First-principles data

rhombohedral antimony telluride, Lu replacing Sb, 1 out of 14
functional: r2SCAN+D3(BJ)
energy of substitution: -3.41 eV

strontium aluminum niobate (Sr2AlNbO6) (space group I4/m), neutral Al vacancy defect (Vac_Al), 40 atoms per supercell
functional: GGA-PBEsol
remark: doubtful: the moment doesn't fit the electron count, so bands are partly filled on this k-mesh
M_tot per cell: 1.754 μ_B
largest local magnetic moment (spin contribution): 0.309 μ_B